Calculated properties

According to BLYP, VTaO4 (Cmmm) (remark: doubtful: it includes the strain energy of another functional's geometry) has a formation energy from the elements of -2.81 eV/atom. At the PBE level, TiSiC₂ (P6₃mc, hexagonal) shows a harmonic mean of the directional hole effective masses of 0.600 m_e, a Hill-averaged shear modulus GH of 77.89 GPa, a Hill-averaged Young's modulus of 203.9 GPa, a single-crystal elastic constant C11 of 331.6 GPa and a single-crystal elastic constant C12 of 111.0 GPa.